{"formula": "sinoite (disilicon dinitride oxide)", "case": "+2.4% uniaxial strain along [100]", "xc": "PBE", "hole effective mass (harmonic mean over directions) [m_0]": 1.964}